{"formula": "Sn2O3", "sg": "R-3", "xc": "r2SCAN+rVV10", "monolayer EA [eV]": 2.49, "out-of-plane distance between a layer's outermost nuclei [angstrom]": 4.42, "strain ε of the layer when freed from the bulk [%]": 0.0, "interlayer spacing in the crystal [angstrom]": 6.87, "minimum interatomic separation between neighbouring layers [angstrom]": 3.93}
{"formula": "Rb(H2)(SeH)", "sg": "Pmc2_1", "xc": "r2SCAN+rVV10", "remark": "The exfoliation energy lies outside the usual range, so it may be wrong", "monolayer EA [eV]": 0.51, "out-of-plane distance between a layer's outermost nuclei [angstrom]": 8.27, "interlayer spacing in the crystal [angstrom]": 8.87, "minimum interatomic separation between neighbouring layers [angstrom]": 2.36}
{"formula": "EuHI", "sg": "P4/nmm", "xc": "r2SCAN+rVV10", "monolayer EA [eV]": 2.94, "M_tot (monolayer) [μB per formula unit]": 7, "out-of-plane distance between a layer's outermost nuclei [angstrom]": 5.69, "strain ε of the layer when freed from the bulk [%]": -1.3, "interlayer spacing in the crystal [angstrom]": 8.33, "minimum interatomic separation between neighbouring layers [angstrom]": 4.13}
{"formula": "SnSb2Te4", "sg": "R-3m", "xc": "r2SCAN+rVV10", "monolayer EA [eV]": 4.17, "out-of-plane distance between a layer's outermost nuclei [angstrom]": 11.07, "strain ε of the layer when freed from the bulk [%]": -0.4, "interlayer spacing in the crystal [angstrom]": 13.97, "minimum interatomic separation between neighbouring layers [angstrom]": 3.86}
{"formula": "MgSe", "sg": "R-3m", "xc": "r2SCAN+rVV10", "monolayer EA [eV]": 2.74, "out-of-plane distance between a layer's outermost nuclei [angstrom]": 3.21, "strain ε of the layer when freed from the bulk [%]": 0.0, "interlayer spacing in the crystal [angstrom]": 7.19, "minimum interatomic separation between neighbouring layers [angstrom]": 3.98}
{"formula": "MnSnBr4", "sg": "C2/m", "xc": "r2SCAN+U+rVV10", "monolayer EA [eV]": 3.47, "out-of-plane distance between a layer's outermost nuclei [angstrom]": 3.25, "interlayer spacing in the crystal [angstrom]": 6.26, "minimum interatomic separation between neighbouring layers [angstrom]": 3.76}
{"formula": "TlPH2Se2", "sg": "C2/m", "xc": "r2SCAN+rVV10", "monolayer EA [eV]": 3.36, "out-of-plane distance between a layer's outermost nuclei [angstrom]": 4.97, "interlayer spacing in the crystal [angstrom]": 5.46, "minimum interatomic separation between neighbouring layers [angstrom]": 2.27}
{"formula": "Cd2GeCl6", "sg": "P-31m", "xc": "r2SCAN+rVV10", "monolayer EA [eV]": 3.27, "out-of-plane distance between a layer's outermost nuclei [angstrom]": 2.91, "strain ε of the layer when freed from the bulk [%]": -0.2, "interlayer spacing in the crystal [angstrom]": 5.84, "minimum interatomic separation between neighbouring layers [angstrom]": 3.65}
{"formula": "SrVI4", "sg": "C2/m", "xc": "r2SCAN+U+rVV10", "monolayer EA [eV]": 3.25, "M_tot (monolayer) [μB per formula unit]": 3, "out-of-plane distance between a layer's outermost nuclei [angstrom]": 3.58, "interlayer spacing in the crystal [angstrom]": 6.81, "minimum interatomic separation between neighbouring layers [angstrom]": 4.23}
{"formula": "CaSnS2", "sg": "P2_1/m", "xc": "r2SCAN+rVV10", "monolayer EA [eV]": 3.21, "out-of-plane distance between a layer's outermost nuclei [angstrom]": 8.43, "interlayer spacing in the crystal [angstrom]": 11.37, "minimum interatomic separation between neighbouring layers [angstrom]": 3.17}
{"formula": "KOsOCl4", "sg": "C2/m", "xc": "r2SCAN+rVV10", "monolayer EA [eV]": 6.34, "out-of-plane distance between a layer's outermost nuclei [angstrom]": 3.32, "interlayer spacing in the crystal [angstrom]": 5.77, "minimum interatomic separation between neighbouring layers [angstrom]": 3.47}
{"formula": "SbSiTe3", "sg": "R-3", "xc": "r2SCAN+rVV10", "monolayer EA [eV]": 3.79, "out-of-plane distance between a layer's outermost nuclei [angstrom]": 3.92, "strain ε of the layer when freed from the bulk [%]": -0.3, "interlayer spacing in the crystal [angstrom]": 7.21, "minimum interatomic separation between neighbouring layers [angstrom]": 4.08}